First-principles data

1. PdAu2In3Sn in P-1: DFT-PBEsol (remark: doubtful: the cell and its end members may not have kept one structure) enthalpy of mixing ΔH_mix from the C2/m end members PdAu2Sn4 and PdAu2In4 -0.309 meV per atom